Calculated properties

Ac2MnPdO6 (Fm-3m) by HSE06 → formation energy -2.3 eV/atom
orthorhombic rubidium chromium hafnium fluoride RbCrHfF7 (Cmc21) by r2SCAN+U (remark: the magnetic order is undecided) → largest atomic moment 3.16 μB, magnetisation 0.31 T, lead of parallel spins over the best other order 0.0 meV per magnetic atom
orthorhombic lithium copper manganese selenide LiCuMnSe2 (Fdd2) by a study of an altermagnet's splitting in HSE06 (with r2SCAN's k-mesh correction) (remark: from a coarse k-mesh) → mean altermagnetic splitting in HSE06 0.090 eV
UCu2P2 (P-3m1) by r2SCAN → formation energy -0.7 eV/atom